Calculated properties

compound & space group & functional & c$_{44}$ [GPa] & Poisson's ratio (Voigt–Reuss–Hill average) & longitudinal wave velocity of the polycrystalline aggregate [km s⁻¹] & polycrystalline transverse sound velocity [km s⁻¹] & elastic Debye temperature θ$_D$ [K] \\
\hline
CuTl$_3$P$_2$Te$_2$ & P$\bar{4}$m2 & PET-MAD-S 1.6 (machine-learned potential) & 29.00 & 0.325 & 3.296 & 1.679 & 181.2 \\